{"formula": "monoclinic hafnium oxide", "sg": "P21/c, No. 14", "case": "(11-1) surface plane", "xc": "r2SCAN", "IP [eV]": 6.83}